tetragonal Ni₄InAl₃ (#123) by TPSS (remark: doubtful: it includes the strain energy of another functional's geometry) -> E_form -0.52 eV/atom
monoclinic Sc₂Te₂Se (#9) by optB88-vdW -> computed lowest direct band-gap energy E_dir 0.567 eV
monoclinic RbTlIn₂Cl₄ (#10), (010) in-plane biaxial strain of +3.6%, no out-of-plane cell relaxation by DFT-r2SCAN -> minimum optical phonon frequency ω_min at the Γ point (imaginary modes negative) -63.44 cm^-1, mean electronic dielectric constant ε∞ 3.579, direction-averaged n(0) 1.892
Hf3ZrPd2 (P4mm) by HSE03 -> computed energy band gap 0.00 eV